Simulation summary

We ran r²SCAN with spin–orbit coupling on Sr2ScGaS5 (No. 36) and found that its valence spin splitting is 0.00 meV and its conduction spin splitting is 0.00 meV.
When AcH2F (P63/mmc) is calculated with r²SCAN with spin–orbit coupling, the valence spin splitting is 0.00 meV, the valence spin splitting coefficient α is 0.00 eV Å, the conduction spin splitting is 0.00 meV and the conduction spin splitting coefficient α is 0.00 eV Å.
When cation-ordered wurtzite Zn3WN4 is calculated with r²SCAN with spin–orbit coupling, the valence spin splitting is 1 meV, the conduction spin splitting is 0.00 meV and the conduction spin splitting coefficient α is 0.06 eV Å.
When BaLaBi2Se6 (No. 14) is calculated with r²SCAN with spin–orbit coupling, the valence spin splitting is 0.00 meV, the valence spin splitting coefficient α is 0.00 eV Å, the conduction spin splitting is 0.00 meV and the conduction spin splitting coefficient α is 0.00 eV Å.
When BaSr7Ti8O24 (No. 221) is calculated with r²SCAN with spin–orbit coupling, the valence spin splitting is 0.00 meV, the valence spin splitting coefficient α is 0.00 eV Å, the conduction spin splitting is 0.00 meV and the conduction spin splitting coefficient α is 0.00 eV Å.
We ran r²SCAN with spin–orbit coupling on Sr3UO2(TeO3)4 (C2/c) and found that its valence spin splitting is 0.00 meV, its valence spin splitting coefficient α is 0.00 eV Å, its conduction spin splitting is 0.00 meV and its conduction spin splitting coefficient α is 0.00 eV Å.
When Ca3SnI8 (R-3m) is calculated with r²SCAN with spin–orbit coupling, the valence spin splitting is 0.00 meV, the valence spin splitting coefficient α is 0.00 eV Å, the conduction spin splitting is 0.00 meV and the conduction spin splitting coefficient α is 0.00 eV Å.
When (H3O)ClO4 (P21/c) is calculated with r²SCAN with spin–orbit coupling, the valence spin splitting is 0.00 meV, the valence spin splitting coefficient α is 0.00 eV Å, the conduction spin splitting is 0.00 meV and the conduction spin splitting coefficient α is 0.00 eV Å.
When C19H14N2O4 (No. 2) is calculated with r²SCAN with spin–orbit coupling, the valence spin splitting is 0.00 meV, the valence spin splitting coefficient α is 0.00 eV Å, the conduction spin splitting is 0.00 meV and the conduction spin splitting coefficient α is 0.00 eV Å.
When Rb3Lu(BO3)2 (P-3m1) is calculated with r²SCAN with spin–orbit coupling, the valence spin splitting is 0.00 meV, the valence spin splitting coefficient α is 0.00 eV Å, the conduction spin splitting is 0.00 meV and the conduction spin splitting coefficient α is 0.00 eV Å.
We ran r²SCAN with spin–orbit coupling on BiInSe3 (No. 36) and found that its valence spin splitting is 98 meV and its conduction spin splitting is 150 meV.
We ran r²SCAN with spin–orbit coupling on Rb2CdZnCl6 (No. 148) and found that its valence spin splitting is 0.00 meV, its valence spin splitting coefficient α is 0.00 eV Å, its conduction spin splitting is 0.00 meV and its conduction spin splitting coefficient α is 0.00 eV Å.